Computed values

Calculations on the Au_Pd defect (next to 8 Pd, 1 Ru and 5 Ti) in Ti3RuPd4 [#123] (1 out of 16) with r2SCAN yield a substitution energy of 0.22 eV.

With r²SCAN+SOC, we obtain for ScAuGa [#189] a formation energy of -0.84 eV/atom.

Calculations on a film with its surfaces parallel to the (10-10) planes of Mn3Ga (~9 Å thick, outermost Ga replaced by In) with PBEsol+DMFT yield a largest lasting moment of a d shell in the paramagnet of 2.170 μB and a largest instantaneous moment of a d shell of 2.822 μB.

With PBEsol, we obtain for the Ag_Pt defect (site 3 of 3) in Y2Pt3Pd3 [#47] (1 out of 12) a substitution energy of 0.60 eV.

Calculations on a (001)-oriented Ag2Cu7 surface [#71] (thickness t = 12.5 Å) with EAM (force field) yield a surface energy of 0.97 J/m2.

Calculations on a (001)-oriented Ti5Ru6Sb surface [#71] (thickness t = 13.0 Å) with HSE06 yield a work function of 4.66 eV.

Calculations on CaPbSn2Te4 [#74] with PBEsol yield a formation energy of -0.63 eV/atom.

With MS0, we obtain for a 2D sheet of BiSbSeTe2 [#166] (thickness 1 layer) (remark: doubtful) an ionization potential of 5.20 eV.

With N12, we obtain for the S_O defect (site 3 of 4) in LiHZnCO4 [#31] (1 out of 16) a theoretical widest gap near the Fermi level of 4.032 eV and a theoretical gap between filled and empty levels of 4.032 eV.

With r2SCAN, we obtain for the Zn_Sn defect in Fe3Sn [#194] (1 out of 6) a density of states within about 0.4 eV of the Fermi level of 0.516 states/eV per atom, a spin polarisation near the Fermi level of -29.83 %, a net spin moment of the cell of 45.19 μB and a largest spin moment on one atom of 2.619 μB.

Calculations on YW4Cu3O12 [Im-3] with PBEsol yield a volume of 10.7 Å³/atom.

With r2SCAN, we obtain for the Lu_In defect in rock-salt InSe [#225] (1 out of 16) (remark: doubtful) a substitution energy of -2.95 eV.

With r2SCAN, we obtain for the neutral K_i defect in K2PtCl6-type K2RuBr6 (36 atoms per supercell) a density of states within about 0.4 eV of the Fermi level of 0.348 states/eV per atom, a spin polarisation near the Fermi level of -98.06 %, a net spin moment of the cell of 7 μB and a largest spin moment on one atom of 1.362 μB.

Calculations on a sheet of PtS2 [P63mc] (2 layers) with MS2 (remark: doubtful) yield an electron affinity of 4.67 eV.

Calculations on a (11-20)-oriented SrCuGe surface [#187] (thickness t = 10.4 Å) with PBEsol yield a density of states within about 0.2 eV of the Fermi level of 0.667 states/eV per atom.

Calculations on the neutral C_i defect in Nb4IrPd3Si4 [#6] (24 atoms per supercell) with HSE06 yield a density of states within about 0.4 eV of the Fermi level of 0.374 states/eV per atom.

Calculations on the neutral V_Ca defect (8-fold site) in Ca2PtGe2 [#12] (30 atoms per supercell) with r2SCAN yield a mean outward shift of the defect site's first shell of neighbours of 0.018 Å and a largest shift of a host atom of 0.181 Å.

In experiments on undoped Na2In2GeSe6 (monoclinic, Cc), the band gap is 2.47 eV. With HSE06, we obtain for the Sb_Ge defect in Na2In2GeSe6 [#9] (1 out of 4) a theoretical widest gap near the Fermi level of 1.285 eV and a theoretical gap between filled and empty levels of 0.000 eV.

With SevenNet-l3i5 (machine-learned potential), we obtain for the Se_B defect (9-fold site) in Ta3B4 [#71] (1 out of 20) a substitution energy of 3.86 eV.

Calculations on Sc2As [#129] with PBEsol yield a volume of 19.2 Å³/atom.

With optB86b-vdW, we obtain for a (110)-oriented zinc-blende ZnPo surface (thickness t = 11.1 Å) an electron affinity of 4.23 eV.

Calculations on BaSrCd3Hg [R3m] with PBEsol yield a volume of 27.6 Å³/atom.

With vdW-DF-cx, we obtain for ScNi2Al2 [P4/nmm] a density of states within about 0.2 eV of the Fermi level of 0.660 states/eV per atom.

Calculations on Zr5CSb3 [#193] with LDA yield a density of states within about 0.4 eV of the Fermi level of 0.551 states/eV per atom.